DFT-HSE06 predicts that MgY2Sc (space group P4/mmm) (remark: doubtful: it includes the strain energy of another functional's geometry) has a formation energy per atom of 0.0 eV per atom.
HLE16 predicts that an atomically thin sheet of monoclinic PbMnBr4 (space group P2/m) (3-layer-thick film) has an electron affinity χ of 5.4 eV.
DFT-r2SCAN gives monoclinic Y2Ni6AlTl3 (space group C2/m) a formation energy per atom of -0.2 eV per atom.
MEAM (force field) gives an orthorhombic V5Co(0 1 0) slab (space group Cmmm) (12.2-Å-thick slab) a surface energy of 2.6 J/m2.
vdW-DF3-opt1 predicts that V_Nb⁰ in tetragonal Nb2RhCo (space group P4/mmm) (32-site supercell) has a density of states within about 0.4 eV of the Fermi energy of 0.999 states/eV per atom.
rev-vdW-DF2 predicts that an atomically thin sheet of rhombohedral ordered GaSe0.5S0.5 (space group R3m) (2-layer-thick film) (remark: doubtful) has an electron affinity χ of 4.1 eV.
Experiment gives V (Im-3m) a work function of 4.44 eV (contact potential). TM gives a body-centered cubic vanadium(11-20) slab (10.7-Å-thick slab) a work function Φ of 4.9 eV.
optB88-vdW predicts that tetragonal TaMoN (space group P4/nmm) has a density of states within about 0.4 eV of the Fermi energy of 0.296 states/eV per atom.
PET-OMat-S+D3(BJ) (machine-learned potential) predicts that Pt2AgSe3 (space group P-3m1) has a formation energy per atom of -0.3 eV per atom.
r²SCAN+rVV10 gives a monoclinic Mg2HfO4(1 0 0) slab (space group C2/m) (21.1-Å-thick slab) (remark: doubtful: it includes the strain energy of another functional's geometry) a surface energy of 1.0 J/m2.
vdW-DF2 predicts that an orthorhombic ScAuSnS2Se(0 1 0) slab (space group Cmcm) (21.0-Å-thick slab) has an ionisation energy of 5.2 eV.
As measured, MnCo2Si (Fm-3m) has an ordered moment of 3.6 μB (L21, for Mn). vdW-DF2 gives Heusler MnCo2Si (space group Fm-3m) a density of states within about 0.4 eV of the Fermi energy of 0.393 states/eV per atom, a spin polarisation of the electronic states near the Fermi level of 57.40 % and a largest single-site spin moment (m_max) of 2.903 Bohr magnetons.
DFT-r2SCAN gives Mn_Ru in TiSi2-type RuAl2 (6.25% Mn substitution) (remark: doubtful: a missing or small moment may come from starting with too little spin, or none) an a of 4.692 Å, a lattice parameter b of 7.966 Å, a lattice parameter c of 8.796 Å, a mean dopant–neighbour distance over the 10 closest atoms of 2.602 Å and a relative change in volume per atom of -0.330 %.
DFT-HSE06 gives BaSrAg6In (space group P3m1) a density of states within about 0.4 eV of the Fermi energy of 0.369 states/eV per atom, a max. Γ phonon freq. (computed cell) of 131.2 cm-1 and an alloy formation enthalpy from the P-3m1 parent compounds Sr2Ag6In and Ba2Ag6In of 2.365 meV atom⁻¹.
PBEsol+DMFT predicts that the (100) surface of BaRhPtIn2 (space group P4/nmm) (4.6 Å film) has a largest paramagnetic-state d-shell local moment at long times of 0.055 Bohr magnetons, a largest instantaneous d-electron local moment of 1.091 Bohr magnetons and a m*/m_band of 1.043.
DFT-r2SCAN predicts that tetragonal Ca2YZn3 (space group P4/mmm) has an average volume per atom of 24 A^3/atom.